At the DFT-r2SCAN level, the (22-1) surface of La4Fe6O15 (Cm) (remark: perhaps lowered by a distortion) shows a surface energy σ of 1.09 J m-2.